First-principles data

## Ga3AsS3 (Cm, #8), (11-1) facet
r2SCAN+rVV10 results
γ_surf: 0.59 J m⁻²

## indium tin oxide (In8SnO8) (Fm-3m, #225)
r2SCAN, for the best-conducting or the mean polarisation results
remark: above a zero of ε1 at 0.72 eV that is too damped to count
energy of the first plasmon for the polarisation of highest conductivity or averaged over polarisations: 12.35 eV

## BaLi2GeS4 (I-42m, #121)
r²SCAN results
shear modulus G: 23 GPa
Young's modulus of elasticity: 58 GPa

## Si2As (R-3m, #166)
r2SCAN+rVV10 results
shear modulus G: 30 GPa
Young's modulus of elasticity: 72 GPa